Within r2SCAN, V_O in a-In-Ta-O (In:Ta = 5:1) (remark: a learned potential made the glass; not checked against measurements; the RPA puts such levels lower in energy; single trapped electrons weren't searched, and may be lower in hybrids; at some sites another trap is over 1 eV lower) is found to have a σ[ε(+2/0)] over sites, both charges kept on one site of 0.33 eV.
substitutional Cl at the O site in low-density amorphous InGaZnO4 (ρ = 5.53 g/cm³) was studied in HISS (remark: a learned potential made the glass; not checked against measurements; some of its traps are shallow in r2SCAN, and may ionise in a larger cell), where its σ[ε(+1/-1)], site-to-site equals 0.10 eV.